DFT results

beta-Ga2O3 (C2/m), Y on Ga's site, in its lowest form at each charge by DFT (r2SCAN) (remark: not checked against measurements) → relaxation volume ΔV_rel of the 0 charge state 12.9 Å^3, rate of change of formation energy with (001) in-plane biaxial tensile strain at charge 0 -231 meV/%, ∂E_form/∂ε for [100] uniaxial loading with free lateral relaxation, tensile strain positive, charge 0 -46 meV/%
baddeleyite-type HfO2, Br substitutional on O, on the O site with 3 Hf neighbours at a mean 2.08 Å, net spin 1 μB at charge 0 and 0 μB at charge -1 by DFT (r2SCAN) (remark: one charge would lose its carrier to a band; from an extrapolated curve; such barriers missed their lab check, and real ones can be far lower) → Marcus barrier for electron capture in charge state 0 0.13 eV
O_i in the Mo(110)-electrode/amorphous SiO2/Mo(110)-electrode stack with 1.8 nm⁻² of excess O, 1.2 Å from the electrode's outer plane at interface 1, 8.9×10¹³ per cm² by hybrid DFT (HSE06) (remark: one site in one model; not checked against measurements) → defect formation energy, EF set by the metal electrode, μ from the total energy of the O2 molecule -3.96 eV
perovskite BaTiO3, (001) film clamped to the lattice of SrMoO3, space group Cm, pseudocubic axes a ≤ b by DFT (PBEsol) (remark: the same calculation in PBEsol on the r2SCAN+rVV10 structure missed its lab check) → ε∞ along a 6.24, electronic dielectric constant ε∞ along b 6.24, ε∞ (E ∥ c) 5.72